Computed values

Compound  Space group  Method  Remark  Result
Na₄Ta₃NbO₁₂  Im3̄m, #229  DFT-r2SCAN  -  atomic volume 12.3 Å3/atom
Ti2CuSn  P4/mmm  HSE12s  without LO-TO splitting  highest phonon wavenumber at q = 0 (without LO–TO splitting) 297 1/cm